With HSE06, we obtain for NiSiP2 (space group P-4m2) (+0.5% biaxial strain in the (001) plane) a density of states within about 0.2 eV of the Fermi energy of 0.242 states/eV per atom and a ⟨v_F⟩ of 7.743 10⁵ m/s.

With v2-sregTM, we obtain for AlCo7 (space group Fm-3m) (+0.8% biaxial strain in the (001) plane) a density of states within about 0.2 eV of the Fermi energy of 0.682 states/eV per atom, a degree of spin polarisation around E_F of -40.92 % and a maximum atom-resolved spin moment of 1.657 μ_B.

With N12, we obtain for MnPt7 (space group I4/mmm) a density of states within about 0.2 eV of the Fermi energy of 1.154 states/eV per atom, a degree of spin polarisation around E_F of 21.22 % and a maximum atom-resolved spin moment of 3.569 μ_B.

Calculations on BaNbS3 (space group Pm-3m) (+0.5% biaxial strain in the (001) plane) with HSE12s yield a density of states within about 0.2 eV of the Fermi energy of 0.233 states/eV per atom, a strain-induced change in total energy of 0.730 meV atom⁻¹ and a ⟨σ_∥⟩ (tension positive) of 1.007 GPa.